europium(II) iodide [Pnma], (100)-oriented surface, 12.1 Å film / r2SCAN / valence band maximum below the vacuum level 4.21 eV
orthorhombic KCNS, (010)-oriented surface, 13.1 Å film / HSE06@PBE / valence band maximum below the vacuum level 6.64 eV
Ge<sub>3</sub>Si<sub>2</sub>C [I-4m2], (100)-oriented surface, 3.7 Å film, hydrogen-capped / PBEsol / valence band maximum below the vacuum level 4.38 eV
silver indium selenide [R3m], (11-20)-oriented surface, 6.5 Å film / vdW-DF-C09 / valence band maximum below the vacuum level 5.28 eV
LiSrP [P6<sub>3</sub>/mmc], (11-20)-oriented surface, 4.3 Å film / TASK / valence band maximum below the vacuum level 2.20 eV
double perovskite Ca<sub>2</sub>CoTeO<sub>6</sub>, (010)-oriented surface, 5.6 Å film / HSE06 / valence band maximum below the vacuum level 5.89 eV
Ti<sub>3</sub>Pt<sub>3</sub>Ge<sub>2</sub>Si [Imm2], (100)-oriented surface, 4.2 Å film / HSE06 / valence band maximum below the vacuum level 4.31 eV
Cs<sub>2</sub>Cd<sub>2</sub>SPo<sub>2</sub> [C2/m], (010)-oriented surface, 11.8 Å film / r2SCAN / valence band maximum below the vacuum level 4.66 eV
Ba<sub>2</sub>SrWO<sub>6</sub> [C2/m], (010)-oriented surface, 12.0 Å film / r2SCAN+D3(BJ)-ATM / valence band maximum below the vacuum level 5.05 eV
Hf2PtSe3Te3 [Cm], sheet, 1 layer / LDA (remark: doubtful: the cells may differ in a second way, such as a distortion that only some of them made, so their differences needn't come from the stated change) / valence band maximum below the vacuum level 5.08 eV
barium trisulfide [Aea2], (100)-oriented surface, 10.3 Å film / PBEsol / valence band maximum below the vacuum level 4.29 eV
MgMnBi<sub>2</sub>S<sub>4</sub>Cl<sub>2</sub> [C2/m], (010)-oriented surface, 5.7 Å film / HSE06 (remark: not the ground state) / valence band maximum below the vacuum level 5.84 eV
scandium oxychloride, tellurium replacing chlorine (Te<sub>Cl</sub>) in a sheet, 1 in 8 / HSE06 (remark: doubtful) / valence band maximum below the vacuum level 6.96 eV
MnGe4Se5 [I4], (110) surface, 12.3 Å film / optPBE-vdW / valence band maximum below the vacuum level 4.46 eV
MgAgCl<sub>3</sub> [R-3], (10-11)-oriented surface, 10.7 Å film / LDA / valence band maximum below the vacuum level 7.19 eV
GdRuO<sub>4</sub> [P2<sub>1</sub>/c], (001)-oriented surface, 7.2 Å film / PBEsol (remark: not the ground state; doubtful) / valence band maximum below the vacuum level 4.69 eV
Fr<sub>2</sub>SnI<sub>4</sub> [I4/mmm], (100)-oriented surface, 6.1 Å film / HSE06 / valence band maximum below the vacuum level 5.09 eV
ordered Mg<sub>0.2</sub>Cd<sub>0.8</sub>Se, (010)-cut slab, about 9 Å thick ({110} on the underlying cubic axes), with S for the outermost Se / r2SCAN / valence band maximum below the vacuum level 6.16 eV
AlGeTe<sub>3</sub>, neutral vacancy on the aluminum sublattice (V<sub>Al</sub>) in a sheet, 40-atom cell / HSE06 / valence band maximum below the vacuum level 5.46 eV
CsC2N5 [C2/c], (001) surface, 6.0 Å film / r2SCAN+SOC / valence band maximum below the vacuum level 6.85 eV
VTeI [P2<sub>1</sub>/m], ultrathin sheet, 2 layers / HSEsol / valence band maximum below the vacuum level 5.63 eV
MgAg<sub>2</sub>GeTe<sub>4</sub> [I-42m], (100)-oriented surface, 12.7 Å film / r2SCAN / valence band maximum below the vacuum level 5.67 eV
Sr<sub>2</sub>SbBr [I4<sub>1</sub>/amd], (001)-oriented surface, 10.0 Å film / HSE06 / valence band maximum below the vacuum level 4.16 eV
GaAlNAs [Pmn2<sub>1</sub>], (100)-oriented surface, 3.5 Å film / r2SCAN+D4 / valence band maximum below the vacuum level 5.75 eV